DFT results

At the r2SCAN+rVV10 level, the reaction SiHCl3(g) → SiCl3* + H* (dissociative adsorption) at the two atoms of one dimer (bare Si and bare Si) on clean Si(001) 2×1 (surface supercell of 2.36 nm²) shows a d_Si-Si (new bond, final state) of 2.34 angstrom and a length of the newly formed H-Si bond in the product of 1.49 angstrom.